At the GGA-PBE level, Zr₄C₃N(11-20) [R-3m] (8.3 Å slab) shows an average nearest-neighbor distance of 2.234 angstrom, a height difference between the highest and lowest nuclei in the film of 6.530 angstrom and a smallest interatomic separation of 2.189 angstrom.
At the GGA-PBE level, the (110) surface of CoNiAl2 [Pmm2] (6.5 Å film) shows an average nearest-neighbor distance of 2.428 angstrom, a height difference between the highest and lowest nuclei in the film of 4.666 angstrom and a smallest interatomic separation of 2.366 angstrom.
According to DFT-LDA, Cu(110) [Fm-3m] (6.2 Å slab) has an average nearest-neighbor distance of 2.413 angstrom, a height difference between the highest and lowest nuclei in the film of 4.801 angstrom and a smallest interatomic separation of 2.400 angstrom.
At the r²SCAN level, zinc-blende AlP(110) [F-43m] (13.5 Å slab) shows an average nearest-neighbor distance of 2.348 angstrom, a height difference between the highest and lowest nuclei in the film of 11.96 angstrom and a smallest interatomic separation of 2.314 angstrom.
At the DFT-LDA level, a thin film exposing the (110) face of PbSe (thickness of about 15 Å, with substitution of the outermost Pb by Ge) shows an average nearest-neighbor distance of 2.855 angstrom, a z_max − z_min of the atomic positions of 12.65 angstrom and a substituent–host nearest-neighbor distance in the film of 2.657 angstrom.
According to GGA-PBEsol, NaLaCd₄P₄(100) [P2/m] (7.0 Å slab) has an average nearest-neighbor distance of 2.605 angstrom, a height difference between the highest and lowest nuclei in the film of 4.834 angstrom and a smallest interatomic separation of 2.483 angstrom.
At the GGA-PBE level, the (100) surface of Co2HfSi2 [I4/mmm] (7.5 Å film) shows an average nearest-neighbor distance of 2.344 angstrom, a height difference between the highest and lowest nuclei in the film of 5.933 angstrom and a smallest interatomic separation of 2.207 angstrom.
According to GGA-PBE, Pb₃SeTe₂(10-10) [P-3m1] (3.9 Å slab) has an average nearest-neighbor distance of 2.935 angstrom, a height difference between the highest and lowest nuclei in the film of 2.194 angstrom and a smallest interatomic separation of 2.871 angstrom.
At the GGA-PBE level, baddeleyite-type TiO₂(001) [P2₁/c] (7.5 Å slab) shows an average nearest-neighbor distance of 1.834 angstrom, a height difference between the highest and lowest nuclei in the film of 6.868 angstrom and a smallest interatomic separation of 1.782 angstrom.
At the GGA-PBE level, HfN(10-10) [P6₃/mmc] (13.6 Å slab) shows an average nearest-neighbor distance of 2.241 angstrom, a height difference between the highest and lowest nuclei in the film of 12.32 angstrom and a smallest interatomic separation of 2.185 angstrom.
At the GGA-PBE level, a (110) film of InSb (about 9 Å thick, with Bi for the outermost Sb) shows an average nearest-neighbor distance of 2.874 angstrom, a z_max − z_min of the atomic positions of 7.884 angstrom and a substituent–host nearest-neighbor distance in the film of 2.919 angstrom.
At the r²SCAN level, chalcopyrite AgInSe₂(110) (6.4 Å slab) shows an average nearest-neighbor distance of 2.558 angstrom, a height difference between the highest and lowest nuclei in the film of 5.037 angstrom and a smallest interatomic separation of 2.507 angstrom.